DFT results

We ran HSE on an arsenic–phosphorus defect pair (As_{Si}–P_{Si}) in α-quartz silica (charge +1, spin 1/2, about C1 symmetry, nucleus: O with 1 P at 1.52 Å and 1 As at 2.01 Å, 2.01 Å from the atom with the most spin) (remark: this charge is never the stable one) and found that its principal ¹⁷O hyperfine value (smallest in size) is -127 MHz, its principal ¹⁷O hyperfine value (middle in size) is -127 MHz, its principal ¹⁷O hyperfine value (largest in size) is -239 MHz and its core-polarization part of the isotropic ¹⁷O hyperfine coupling is 29.2 MHz.
When a titanium atom occupying a zirconium lattice site in monoclinic zirconia (charge +2, spin 1, about C1 symmetry, nucleus: O with 1 Ti at 2.11 Å and 2 Zr at 2.27 to 2.33 Å, with the most spin) is calculated with HSE (remark: a lower, rearranged state exists), the principal ¹⁷O hyperfine value (smallest in size) is 38.2 MHz, the principal ¹⁷O hyperfine value (middle in size) is 39.0 MHz, the principal ¹⁷O hyperfine value (largest in size) is -149 MHz and the core-polarization part of the isotropic ¹⁷O hyperfine coupling is 54.0 MHz.